{"compound": "Ge2Bi2Se5", "space_group": "R3m", "method": "rVV10", "c44 [GPa]": 7.78, "polycrystalline Poisson's ratio ν (Hill average)": 0.334}
{"compound": "Pb2AlNbO6", "space_group": "P4/mmm", "method": "GGA-PBEsol", "reciprocal of the direction-averaged inverse hole effective mass [m_e]": 0.440, "Voigt–Reuss–Hill shear modulus [GPa]": 105.2, "Hill Young's modulus EH [GPa]": 265.4, "c11 [GPa]": 341.4, "c12 [GPa]": 112.4}